Simulation summary

Task: estimate the DFT-r2SCAN result for Al₃CaP₃ [R3m].
Answer: heat of formation -0.83 eV/atom

Task: estimate the r²SCAN+rVV10 result for SnIn₂MgO₆ [Pcca].
Answer: heat of formation -2.14 eV/atom